Formula, Space group, Case, Theory, Remark, Result
"hydroxylated m-HfO2(-111) with 2.3 terminal OH, 2.3 bridging OH and 2.3 H2O per nm²", -, "Al atom (in C4H10AlO; bonded to O and C, and to 2 O of the surface) of the adsorbed product of the step O-H* + AlMe2(OiPr) → O-AlMe(OiPr)* + CH4, coverage 0.76 per nm²", r²SCAN on r²SCAN+rVV10 geometries, the product may have lower forms, "Bader charge of Al (ground state) 2.43 e; Bader charge of Al (with the core hole, counting its charge) 2.77 e; adsorbate's gain of Bader electrons with the core hole (which overstates the charge transfer) 0.29"
amorphous In-Ga-Zn oxide (In:Ga:Zn = 2:1:3), -, "Zn atom (bonded to 4 O at 1.90 to 1.99 Å), defect-free, quenched sample 7", r²SCAN, such values missed their lab check; a learned potential made the glass, quadrupole coupling C_Q of ⁶⁷Zn 18.4 MHz; field-gradient asymmetry η 0.89
tantalum(III) nitride, P-62m, "interstitial P, P takes a site of N and pushes that atom out, under 1 bar of P2, if no compound forms", PBEsol on rescaled r²SCAN geometries, "not checked against measurements; the small cell strains the interstitial, raising its energy", log10 of the solubility in P atoms per host atom (100 °C) -53.5; log10 of the solubility in P atoms per host atom (400 °C) -31.8; log10 of the solubility in P atoms per host atom (800 °C) -21.7
S on N's site with added H near the interface of SiO2 on the polar faces of GaN, -, "3.9 Å into the GaN from interface 1, the Ga face, (0001), of GaN against SiO2", TASK, one site in one model; the same calculation in HSE06 missed its lab check, transition level above valence band of GaN (+2/0) 2.18 eV
In-Zn-O in the amorphous phase (In:Zn at. ratio 2:1), -, "O atom (neighbours Zn at 1.96 Å (which has 4 O), In at 2.18 Å (5 O), In at 2.19 Å (6 O), In at 2.20 Å (5 O); 2.42 Å from the defect) at an O vacancy (charge +2; the missing O was bonded to 2 In and 2 Zn; nearest metals Zn at 2.1 Å, In at 2.4 Å, Zn at 2.5 Å, In at 2.7 Å and In at 3.2 Å)", r²SCAN ΔSCF, "not checked against measurements; a learned potential made the glass; without the cell's charged background, about 0.2 eV higher per unit of positive charge", core-level O 1s binding-energy shift (relative to its element's mean in the defect-free film) 0.17 eV
Co_i in amorphous La2O3, -, "charge +2, Fermi level at mid-gap, mean over cells' lowest sites", PBEsol on r²SCAN geometries, not checked against measurements; a learned potential made the glass; the glass settled further in some cells; this method may prefer other sites, solution energy (against bulk Co) 1.18 eV; solution energy (against a free Co atom) -4.64 eV
gas-phase dissociative electron attachment e⁻ + Ni(Me-amd)2 → Ni(Me-amd)⁻ (rearranged) + Me-amd, -, "Me-amd: N,N'-dimethylacetamidinato", B2GP-PLYP-D3(BJ)//ωB97X-D3(BJ), not checked against measurements; lacks the spin-orbit correction, thermochemical threshold energy at 0 K 3.02 eV
CH3CH2CHC* → CH3CHCHC* + H* on Rh(100), -, -, r²SCAN+rVV10//rev-vdW-DF2, the same calculation in rev-vdW-DF2 missed its lab check, activation barrier from the adsorbed reactant 0.42 eV
amorphous In-Ga-Zn oxide (In:Ga:Zn = 1:3:2), -, "O atom (bonded to 2 Ga and 1 Zn; 3.58 Å from the defect) at an O vacancy (charge 0; the missing O was bonded to 2 In and 1 Ga; nearest metals In at 1.3 Å, In at 1.8 Å, Ga at 2.9 Å, Zn at 3.3 Å and Zn at 3.5 Å)", HSE06 on r²SCAN geometries, such values missed their lab check; a learned potential made the glass, quadrupole coupling C_Q of ¹⁷O 5.48 MHz
"CuAl2(001) surface reaction N(CH3)2* → CH3NCH2* + H* (θ phase, Al-terminated slab, 13.7 at./nm² of preadsorbed O)", -, 1.46 nm² cell, optB88-vdW//rev-vdW-DF2, "the same calculation in rev-vdW-DF2 missed its lab check on clean surfaces' barriers; the layer has a lower arrangement that the search missed; the barrier may be too high, as the path starts above the reactants' lowest state; the surface itself rearranges; counts from the reactant's rearranged layer; the top may be too high, as its layer is in a higher form than the reactant's; may include a further rebuilding of the surface", "energy of the transition state less that on the clean surface, both relative to the gas 0.17 eV"
elementary step HCOOH* → CHOH* + O* on Br-covered Mo(321) with 6.3 preadsorbed Br atoms per nm², -, 1.11 nm² cell, harmonic transition-state theory on rev-vdW-DF2, this method missed its lab check on clean surfaces' barriers, "log10 of the forward rate constant in s⁻¹ (200 °C) 9.7; log10 of the forward rate constant in s⁻¹ (300 °C) 10.3; log10 of the forward rate constant in s⁻¹ (400 °C) 10.7; log10 of the backward rate constant in s⁻¹ (300 °C, per site at unit coverages) -0.7"
amorphous In-Zn oxide (In:Zn = 1:5), -, "Zn atom (bonded to 4 O at 1.94 to 2.00 Å) (the lower in coupling of 2 such), defect-free, quenched sample 3", r²SCAN, such values missed their lab check; a learned potential made the glass, quadrupole coupling C_Q of ⁶⁷Zn -10.6 MHz; field-gradient asymmetry η 0.84
the reaction CCHCHCHCHC* → 2 CHCHC* on Si/Ti-terminated C54-TiSi2(131) (axes a < b < c), -, -, harmonic transition-state theory on RPBE//rev-vdW-DF2, -, "log10 of the forward rate constant in s⁻¹ (200 °C) 2.0; log10 of the forward rate constant in s⁻¹ (300 °C) 4.0; log10 of the forward rate constant in s⁻¹ (400 °C) 5.4; log10 of the backward rate constant in s⁻¹ (300 °C, per site at unit coverages) 0.9"
α-cristobalite SiO2(101) with 2.4 OSiMe3 and 2.4 OH per nm², -, "N atom (in a molecule with no bond to the surface; bonded to 2 C and Zr; one of 3 alike) of intact adsorbed ZrCp(NMe2)3, coverage 0.61 per nm²", HSE06 ΔSCF on r²SCAN+rVV10 geometries, not checked against measurements; one of several forms of this termination, "core-level N 1s binding-energy shift (relative to N bonded to 2 C and Zr in gaseous ZrCp(NMe2)3, a mean over 3 such atoms) -0.74 eV"
ordered Mg0.25Zn0.75Se, P-43m, "vanadium-on-Mg substitution, an ordered alloy", r²SCAN, -, Bader charge of the V atom (defect charge +1) 1.43 e; Bader charge of the V atom (defect charge 0) 1.24 e
AlN(10-10) surface with each top-layer Al capped by one OH and each top-layer N by one H, -, "band of the bend of OH bonded to Al and Hf (the lower in wavenumber of 2 such; one mode per cell) at the reacting site after the step O-H* + Hf(NMe2)4 → O-Hf(NMe2)3* + HNMe2, 0.9 nm² cell", GGA-PBEsol, "the product may have lower forms; less sure, as it couples to atoms that were held", harmonic wavenumber 624 cm-1
gaseous InMe(vinyl), -, name: methyl(vinyl)indium, binary-encounter-Bethe (BEB) theory on G0W0 levels//ωB97X-D3(BJ), not checked against measurements, total electron-impact ionization cross section at 8 eV 0.159 Å²; total electron-impact ionization cross section at 10 eV 0.616 Å²; total electron-impact ionization cross section at 12 eV 1.50 Å²; total electron-impact ionization cross section at 15 eV 3.12 Å²; total electron-impact ionization cross section at 20 eV 6.02 Å²; total electron-impact ionization cross section at 30 eV 9.97 Å²
GeO2 with an amorphous structure, -, "one HF molecule, at one cell's bottleneck, centred 1.33 Å from the nearest atom of the undisturbed glass, closest contact H to O 1.31 Å", transition-state theory on r²SCAN+rVV10, "not checked against measurements; a learned potential made the glass; the gas reacts beyond the saddle; one of the path's saddles is unconfirmed, so the barrier may be too low; uncertain by an order of magnitude or more; a real film may be far more permeable", "log10 of the permeability in mol/(m s Pa) (that cell's, dilute gas, 200 °C) -17.1; log10 of the permeability in mol/(m s Pa) (that cell's, dilute gas, 400 °C) -16.6"
molybdenum monophosphide, P-6m2, "Re-on-Mo substitution, rich limits set by the pure elements or spontaneous vacancies, ignoring other compounds", optB86b-vdW on r²SCAN geometries, not checked against measurements, "solution energy (Mo-rich, Re from bulk Re) 0.88 eV; solution energy (P-rich, Re from bulk Re) -0.49 eV"
glassy Ga2O3, -, "Ga atom (bonded to 6 O at 1.94 to 2.19 Å), defect-free, quenched sample 6", HSE06 on r²SCAN geometries, such values missed their lab check; a learned potential made the glass, quadrupole coupling C_Q of ⁷¹Ga 16.1 MHz
reaction cyclo[C(CH2)CCHCHCH]* → cyclo[C(CH)CCHCHCH]* + H* on Si-terminated PtSi(011) (axes b < a < c) precovered with 15.8 Si per nm², -, 1.58 nm² cell, rev-vdW-DF2, "the surface itself rearranges; the layer rearranges into a higher form than its reference, and a lower one may exist; the search may have missed a lower arrangement of the layer", C-H distance in the transition state (breaking bond) 1.98 Å; magnitude of the transition state's imaginary frequency (rigid slab) 465 cm-1; net Bader charge on the adsorbate in the transition state -2.57 e; zero-point correction to the forward barrier -0.17 eV
the reaction Ir(acac)(CO)2* → Ir(CO)2* + acac* on Ir(211) precovered with 7.7 NH per nm², -, "1.82 nm² cell, acac: acetylacetonate", RPBE//rev-vdW-DF2, -, "energy of the transition state relative to the gas-phase reactant 1.05 eV; energy of the transition state less that on the clean surface, both relative to the gas 3.10 eV"
In-Zn-O in the amorphous phase (In:Zn at. ratio 1:2), -, "O atom (neighbours Zn at 1.94 Å (which has 4 O), Zn at 2.03 Å (3 O), In at 2.11 Å (5 O), Zn at 2.22 Å (5 O); 3.25 Å from the defect) at an O vacancy (charge 0; the missing O was bonded to 3 In and 2 Zn; nearest metals Zn at 1.6 Å, In at 1.9 Å, In at 2.4 Å, Zn at 2.4 Å and In at 2.7 Å)", r²SCAN with half a core hole, such values missed their lab check; a learned potential made the glass; includes a lasting rearrangement of the glass, shift of the onset of the O K-edge absorption (relative to the same atom without the defect) -0.73 eV; shift of the centroid of the O K-edge absorption (relative to the same atom without the defect) 0.10 eV
Ge–Si bond cleavage in Ge(SiH3)(OH)2-SiH3 (a cluster model of SiGe) by OH⁻ in aqueous solution, -, "1 further explicit water, etchant at 1 mol/L, associative path", ωB97M-V/SMD//B3LYP-D4, "this method missed its lab check; with so few waters the separated reactants lie too high, so the etchant seems too reactive", electronic energy of the product complex relative to the separated reactants -77.0 kJ/mol